1. electron-induced heterolytic cleavage SnH2(CO) → SnH(CO)⁺ + H⁻ in the gas phase: PBE0-D3(BJ)//ωB97X-D3(BJ) (remark: not checked against measurements) thermochemical onset at 0 K 9.04 eV
2. neutral loss of OH on electron ionization of gaseous RhF2(OH) (products: RhF2⁺ + OH + 2 e⁻): CCSD(T)//ωB97X-D3(BJ) (remark: not checked against measurements) thermochemical onset at 0 K 12.87 eV
3. the gas-phase ion-pair formation e⁻ + PtMe(cod) → Pt(cod)⁺ + CH3⁻ + e⁻, cod: 1,5-cyclooctadiene: PBE0-D3(BJ)//ωB97X-D3(BJ) (remark: not checked against measurements) thermochemical onset at 0 K 8.62 eV
4. gas-phase dissociative ionization e⁻ + SiH3(hfac) → SiH3⁺ + hfac + 2 e⁻, hfac: hexafluoroacetylacetonato: PBE0-D3(BJ)//ωB97X-D3(BJ) (remark: not checked against measurements) thermochemical onset at 0 K 12.17 eV